Computed values

Compound  Symmetry  Case  Method  Remark  γ_surf [J/m^2]
FeB-type LaSi(010) slab  -  7.9 Å film  PET-MAD-S 1.6 (machine-learned potential)  -  1.0
Ga2AlP2As(11-20) slab  P3m1  7.8 Å film  SevenNet-l3i5 (machine-learned potential)  -  0.7
GaAlPSb  R3m  (11-20) surface, 4.1 Å film  DFT-PBEsol  -  0.5
CoNiAl2(110) slab  P4/mmm  6.0 Å film  DFT-PBEsol  -  2.1
NiFe  R-3m  (10-10) surface, 4.3 Å film  DFT-PBEsol  -  2.6
Zr2N  P42/mnm  (001) surface, 8.2 Å film  DFT (LDA)  doubtful: it includes the strain energy of another functional's geometry  2.6
TaNb2C3(010) slab  Immm  6.7 Å film  WC  doubtful: it includes the strain energy of another functional's geometry  1.8
CoAuIn4(11-20) slab  R-3m  4.5 Å film  DFT-PBE  -  0.7
NbVAsP(100) slab  Imm2  5.0 Å film  SevenNet-0 (machine-learned potential)  -  1.7
GaAlAs2  P3m1  (11-20) surface, 10.0 Å film  DFT-PBE  doubtful: it includes the strain energy of another functional's geometry  0.6
ordered Sc0.5In0.5N(11-20) slab  P3m1  3.5 Å film  PET-OMAD-S (machine-learned potential)  -  1.4
CdHgS2  P3m1  (11-20) surface, 6.3 Å film  DFT-PBE  -  0.3
wurtzite CdSe(11-20) slab  P6_3mc  4.3 Å film  DFT (r2SCAN)  -  0.3
MgZnSSe(11-20) slab  R3m  8.0 Å film  DFT-PBEsol  -  0.5
PtNiSi2(010) slab  Pmc2_1  17.4 Å film  r²SCAN+rVV10  -  2.5
TlIn(11-20) slab  R-3m  5.2 Å film  PET-OMat-S (machine-learned potential)  -  0.3